Calculations on SiH$_2$Cl on iPr-amd-precovered Co/Si-terminated CoSi(100) (1.3 iPr-amd/nm²) (1.56 nm² cell, iPr-amd: N,N'-diisopropylacetamidinate) with rev-vdW-DF2 yield a d(Si_ads–Co_surf), shortest of 2.24 Å, a nearest-neighbour distance from adsorbate Si to surface Si of 2.72 Å, a d(H_ads–Co_surf), shortest of 1.58 Å, a d(Cl_ads–Co_surf), shortest of 2.53 Å, a length of the longest Si-H bond within the adsorbed species of 1.75 Å and an adsorbate Si–Cl bond length of 2.30 Å.